Fr₂KBiH₂F₄ [No. 139]
functional: r²SCAN
remark: without LO-TO splitting
highest optical phonon frequency at Γ: 1257 cm-1

YPtAu2 [P4/mmm]
functional: HSE06
remark: without LO-TO splitting
highest optical phonon frequency at Γ: 159 cm-1

Co2PdSn4 [R-3m], +2.25% biaxial strain in the (0001) plane, other dimensions held
functional: PBEsol
remark: without LO-TO splitting
highest optical phonon frequency at Γ: 194 cm-1

Sr2SnI6 [C2/m], +3% biaxial strain in the (001) plane, other dimensions held
functional: rVV10
remark: without LO-TO splitting
highest optical phonon frequency at Γ: 134 cm-1

InAl₃P₃Sb [No. 156]
functional: MACE-MPA-0 (machine-learned potential)
remark: without LO-TO splitting
highest optical phonon frequency at Γ: 431 cm-1

Hf-Zr-Mo-Au compound HfZrMoAu [No. 99]
functional: SevenNet-0 (machine-learned potential)
remark: doubtful: it relaxed to a cell whose proportions differ from the given one's by over 8%; without LO-TO splitting
highest optical phonon frequency at Γ: 159 cm-1

copper oxide (Cu₃O) [No. 182]
functional: PBEsol
remark: without LO-TO splitting
highest optical phonon frequency at Γ: 373 cm-1

NbVFe [Imma]
functional: PBEsol
remark: without LO-TO splitting
highest optical phonon frequency at Γ: 384 cm-1

ordered CdS₀.₂Te₀.₈ [No. 82]
functional: LDA
remark: without LO-TO splitting
highest optical phonon frequency at Γ: 267 cm-1

ordered Mo₀.₅W₀.₅O₃ [No. 85]
functional: r²SCAN
remark: without LO-TO splitting
highest optical phonon frequency at Γ: 1053 cm-1

Pb₅SnS₂Te₄ [No. 6]
functional: PET-OMAD-S (machine-learned potential)
remark: without LO-TO splitting
highest optical phonon frequency at Γ: 172 cm-1

Ti-Rh-Cu-Pb compound TiRhCuPb [No. 216]
functional: r²SCAN
remark: without LO-TO splitting
highest optical phonon frequency at Γ: 184 cm-1

Ca-Hg-Pb compound Ca₂HgPb [No. 225]
functional: HSE06
remark: without LO-TO splitting
highest optical phonon frequency at Γ: 162 cm-1

HfZrS₂Te₂ [No. 164]
functional: rVV10
remark: without LO-TO splitting
highest optical phonon frequency at Γ: 296 cm-1

ScAlPAs [R3m]
functional: r²SCAN
remark: without LO-TO splitting
highest optical phonon frequency at Γ: 422 cm-1

GaAl₂BN₄ [No. 121]
functional: PET-MAD-S 1.6 (machine-learned potential)
remark: without LO-TO splitting
highest optical phonon frequency at Γ: 797 cm-1